* AuPd₅Sn₃ [P6₃/mcm, #193], at 2.5 GPa: PBEsol volume 16.5 Å³/atom
* LiNi₅ [R32, #155], without spin polarization: r2SCAN computed band gap 0.00 eV
* BrClFH₃Pb [Pnma, #62], at 2 GPa: rVV10 volume 17.2 Å³/atom
* Ti3RuCoCu [I4/mmm]: r2SCAN density of states within about 0.4 eV of the Fermi level 0.760 states/eV per atom, spin polarisation near the Fermi level 20.04 %, largest spin moment on one atom 1.419 μB